With PBEsol, we obtain for the (101) surface of CaCu4Zn2 (I4/mmm) (film thickness 11.7 Å) a work function of 4.47 eV.
Calculations on the (100) surface of V5Cr (Cmmm) (film thickness 10.4 Å) with LDA yield a work function of 4.97 eV.
Calculations on the (11-20) surface of BaSc2S3 (P-3m1) (film thickness 9.5 Å) with LDA yield a work function of 2.58 eV.
Calculations on the (11-20) surface of PtPdSi4 (R-3m) (8.2 Å film) with HSE06 yield a work function of 4.66 eV.
Calculations on the (11-20) surface of MoPd3 (R-3m) (film thickness 5.5 Å) with HSE06 yield a work function of 4.64 eV.
Calculations on the (010) surface of Ag3SF2 (Immm) (film thickness 4.9 Å) with optB88-vdW (remark: doubtful) yield a work function of 5.60 eV.
Calculations on the (001) surface of Ba4In2O (I41/amd) (22.8 Å film) with r²SCAN yield a work function of 2.55 eV.
With HSE06, we obtain for the (110) surface of Pd4AgO8 (C2/m) (5.2 Å film) a work function of 6.38 eV.
With HSEsol, we obtain for the (010) surface of TiAu2Zn2 (Cmcm) (film thickness 8.6 Å) a work function of 4.39 eV.
With BEEF-vdW, we obtain for the (11-20) surface of CrMoCN (P3m1) (5.6 Å film) a work function of 4.43 eV.
Calculations on the (010) surface of Zr2CoGe2 (C2/m) (film thickness 3.9 Å) with PBEsol yield a work function of 4.36 eV.
With r²SCAN, we obtain for the (100) surface of Pd8SbP2 (C2/m) (film thickness 10.6 Å) a work function of 4.71 eV.
With r2SCAN+rVV10, we obtain for the (100) surface of BaFeRhAs2 (I-4m2) (film thickness 4.0 Å) a work function of 4.42 eV.
Calculations on the (110) surface of Ti2W (I4/mmm) (11.3 Å film) with v2-sregTM yield a work function of 4.69 eV.
Calculations on the (11-20) surface of Ti4C2AsP (P-6m2) (film thickness 7.8 Å) with LDA yield a work function of 4.47 eV.
Calculations on the (100) surface of Au2Zn3 (Fdd2) (film thickness 9.2 Å) with PBEsol yield a work function of 4.77 eV.
With mTASK, we obtain for the (101) surface of PdAg4Zn5 (P4/mmm) (film thickness 9.1 Å) a work function of 3.58 eV.
Calculations on the (11-20) surface of Hf2CBi (P63/mmc) (film thickness 5.1 Å) with r2SCAN+SOC yield a work function of 3.98 eV.
Calculations on the (11-20) surface of NiCuSn2 (P-3m1) (film thickness 8.0 Å) with HSE06 yield a work function of 4.57 eV.
Calculations on the (110) surface of Sc2ZnGa (Fm-3m) (film thickness 7.0 Å) with HISS yield a work function of 4.11 eV.
Calculations on the (110) surface of B20 PdAl (film thickness 10.3 Å) with HSE06 yield a work function of 4.60 eV.
With mTASK, we obtain for the (001) surface of MoSi2-type OsAl2 (film thickness 16.6 Å) a work function of 2.62 eV.
With MS-PBEl, we obtain for the (100) surface of tetragonal CePdAl3 (film thickness 8.5 Å) a work function of 3.94 eV.
Calculations on the (001) surface of Zr2N (I41/amd) (film thickness 9.5 Å) with r²SCAN yield a work function of 3.25 eV.